First-principles data

Crystal	Space group	System	Theory	Result
Co₃Eu₂Ge₅	Ibam	-	PBE+U	lattice parameter a 9.851 Å; length of lattice vector b 12.19 Å; unit cell dimension c 5.799 Å
Cr₄ScC₄	I4/m	at 6 GPa	DFT (r2SCAN)	lattice parameter a 7.700 Å; unit cell dimension c 3.034 Å; ρ 5.557 g/cm3; average nearest-neighbour interatomic distance 1.945 Å; d_min(Cr–first shell) 1.878 Å; maximum distance from Cr to its first-shell neighbors 1.938 Å
Ga₂Cu₂Sr	P4/nmm	-	DFT-PBEsol	lattice parameter a 4.247 Å; unit cell dimension c 10.14 Å; ρ 6.427 g/cm3; average nearest-neighbour interatomic distance 2.631 Å
Ti₂Cl₃Br₃	Amm2	-1.5% biaxial strain in the (010) plane	r2SCAN+D3(BJ)	lattice parameter a 5.724 Å; length of lattice vector b 11.17 Å; unit cell dimension c 6.341 Å; ρ 3.619 g/cm3; average nearest-neighbour interatomic distance 2.452 Å; d_min(Br–first shell) 2.508 Å